Computed values

At the HSE06-D3//r2SCAN+rVV10 level, Si(nPr)Cl3 adsorbed on dried amorphous SiO2, with strained, exposed Si and 1.4 free OH per nm² (coverage 0.69 per nm², reacted: split into SiC3H7Cl2 (on O) and Cl (on Si), 1 Si-Cl bond opened) (remark: the same calculation in r2SCAN+rVV10 missed its lab check; one small patch, and a learned potential made the glass; the surface is metastable, as it has a lower form; other products may be lower) shows an energy change on reactive adsorption of the gas-phase molecule (negative if exothermic) of -3.53 eV.

At the RPBE level, HF adsorbed on bare cubic TaN(100), distorted (coverage 0.65 per nm², reacted: split into F (on Ta) and H (on Ta), 1 F-H bond opened) (remark: the same calculation in r2SCAN+rVV10 missed its lab check; the thin slab distorts; the surface is metastable, as it has a lower form) shows an energy change on reactive adsorption of the gas-phase molecule (negative if exothermic) of -2.22 eV.

According to rev-vdW-DF2//r2SCAN+rVV10, SiHMe3 adsorbed on bare AlN(10-10) (coverage 1.08 per nm², reacted: split into SiC2H7 (on Al and N) and CH3 (on Al), 1 Si-C bond opened) (remark: not checked against measurements; other products may be lower) has an energy change on reactive adsorption of the gas-phase molecule (negative if exothermic) of -2.57 eV.

At the r2SCAN+rVV10 level, NH₂ on Si(111) whose top Si atoms each carry one H (coverage 0.87 per nm², reacted: NH3 (with H from the surface, on Si)) (remark: not checked against measurements; electrons probably enter the slab's conduction band, so it's sensitive to the cell and method; other products may be lower) shows an energy change on reactive adsorption of the gas-phase molecule (negative if exothermic) of -1.73 eV.

According to vdW-DF2, CF/RuAl(110), clean surface (coverage 1.00 per nm², reacted: split into C (on Al and Ru) and F (on Al and Ru), 1 C-F bond opened) (remark: the same calculation in r2SCAN+rVV10 missed its lab check; other products may be lower) has an energy change on reactive adsorption of the gas-phase molecule (negative if exothermic) of -5.54 eV.

At the rev-vdW-DF2//r2SCAN+rVV10 level, AlMe2(OiPr) adsorbed on bare α-Al2O3(0001) (coverage 0.73 per nm², reacted: split into AlC4H10O (on Al and O) and CH3 (on Al), 1 Al-C bond opened) (remark: not checked against measurements; counts from the monomer, though the vapour can be largely dimers; other products may be lower) shows an energy change on reactive adsorption of the gas-phase molecule (negative if exothermic) of -4.66 eV.

According to ωB97M-V//r2SCAN+rVV10, HBr on clean monoclinic ZrO₂(-111) (coverage 0.75 per nm², reacted: split into Br (on Zr) and H (on O), 1 Br-H bond opened) (remark: not checked against measurements; other products may be lower) has an energy change on reactive adsorption of the gas-phase molecule (negative if exothermic) of -2.33 eV.

At the ωB97M-V//r2SCAN+rVV10 level, CF₂ adsorbate on chlorinated P2_1/c HfO₂(-111), 2.3 terminal and 6.9 bridging Cl nm⁻² (coverage 0.76 per nm², reacted: split into CFCl (with Cl from the surface, on Hf) and F (on Hf), 1 C-F bond opened) (remark: not checked against measurements; other products may be lower) shows an energy change on reactive adsorption of the gas-phase molecule (negative if exothermic) of -0.69 eV.

At the RPBE-D3//r2SCAN+rVV10 level, XeF2 adsorbed on β-Si3N4(0001) with 6.0 OH and 6.0 NH per nm² (coverage 0.67 per nm², reacted: split into Xe (unbound), F (on Si) and F (unbound), 2 Xe-F bonds opened) (remark: not checked against measurements; the surface is metastable, as it has a lower form; other products may be lower) shows an energy change on reactive adsorption of the gas-phase molecule (negative if exothermic) of -1.44 eV.

At the RPBE level, H₂ adsorbed on the clean Mo(110) surface (coverage 0.89 per nm², reacted: split into 2 × H (on Mo), 1 H-H bond opened) (remark: the same calculation in r2SCAN+rVV10 missed its lab check; other products may be lower) shows an energy change on reactive adsorption of the gas-phase molecule (negative if exothermic) of -0.98 eV.

At the rev-vdW-DF2//r2SCAN+rVV10 level, H2S adsorbed on hydroxylated tetragonal SrTiO3(001), SrO-ended, with 3.3 OH that bridge two Sr and 3.3 lattice OH per nm² (coverage 0.83 per nm², reacted: split into SH (on Sr) and H (on O), 1 S-H bond opened) (remark: not checked against measurements; the real surface's reconstruction is left out; the surface is metastable, as it has a lower form; other products may be lower) shows an energy change on reactive adsorption of the gas-phase molecule (negative if exothermic) of -1.15 eV.

At the rev-vdW-DF2 level, SiHCl3 adsorbed on bare C54-TiSi2(001) (coverage 0.64 per nm², reacted: split into SiHCl2 (on Si and Ti) and Cl (on Ti), 1 Si-Cl bond opened) (remark: not checked against measurements; the thin slab distorts; the surface is metastable, as it has a lower form; other products may be lower) shows an energy change on reactive adsorption of the gas-phase molecule (negative if exothermic) of -2.59 eV.

At the r2SCAN+rVV10 level, Mo(NMe2)4 adsorbed on bare RuO2(110) (coverage 0.85 per nm², reacted: split into MoC6H18N3 (on O and Ru) and C2H6N (on Ru), 1 Mo-N and 1 C-H bonds opened and 1 N-H bond formed) (remark: this method missed its lab check; the slab's magnetism is unchecked; the slab's magnetism is probably much exaggerated; other products may be lower) shows an energy change on reactive adsorption of the gas-phase molecule (negative if exothermic) of -6.00 eV.

At the rev-vdW-DF2//r2SCAN+rVV10 level, HCl/In₀.₅Ga₀.₅As(110), clean surface (coverage 0.69 per nm², reacted: split into Cl (on In) and H (on As), 1 Cl-H bond opened) (remark: the same calculation in r2SCAN+rVV10 missed its lab check; the alloy is an ordered stand-in; other products may be lower) shows an energy change on reactive adsorption of the gas-phase molecule (negative if exothermic) of -0.98 eV.

According to HSE06-D3//r2SCAN+rVV10, AlEt3 adsorbed on bare Ge(100), with buckled dimers (p(2×2)) (coverage 0.78 per nm², reacted: split into AlC4H10 (on Ge) and C2H5 (on Ge), 1 Al-C bond opened) (remark: the same calculation in r2SCAN+rVV10 missed its lab check; counts from the monomer, though the vapour can be largely dimers; other products may be lower) has an energy change on reactive adsorption of the gas-phase molecule (negative if exothermic) of -2.49 eV.

At the rev-vdW-DF2 level, HI adsorbed on bare Ir(111) (coverage 0.98 per nm², reacted: split into I (on Ir) and H (on Ir), 1 I-H bond opened) (remark: the same calculation in r2SCAN+rVV10 missed its lab check; other products may be lower) shows an energy change on reactive adsorption of the gas-phase molecule (negative if exothermic) of -2.37 eV.